Calculated properties

| Formula | Case | Theory | Result |
|---|---|---|---|
| clean (111) surface of copper | I atom (bonded to Zr, and to 3 Cu of the surface; one of 2 alike) of intact adsorbed ZrI4, coverage 1.14 × 10¹⁴ cm⁻² | r2SCAN+rVV10 | r(I-Zr) 2.93 Å; closest I–Cu contact distance to the surface 2.87 Å; maximum I–Cu bond distance to the substrate 2.93 Å; vertical offset Δz from the highest non-H atom of the pre-adsorption surface 2.5 Å |
| α-cristobalite SiO2(101) with 4.9 single silanols per nm² | I atom (bonded to Zr; one of 4 alike) of intact adsorbed ZrI4, coverage 0.61 per nm² | r2SCAN+rVV10 | r(I-Zr) 2.71 Å; vertical offset Δz from the highest non-H atom of the pre-adsorption surface 1.9 Å |
| hydroxylated α-Al<sub>2</sub>O<sub>3</sub>(0001) surface with 15.3 bridging OH groups per nm² | I atom (bonded to Zr; accepting 2 H bonds from O; one of 4 alike) of intact adsorbed ZrI4, coverage 0.73 × 10¹⁴ cm⁻² | r2SCAN+rVV10 | r(I-Zr) 2.91 Å; shortest d(H···A) of the accepted O–H···A hydrogen bonds 2.65 Å; vertical offset Δz from the highest non-H atom of the pre-adsorption surface 3.0 Å |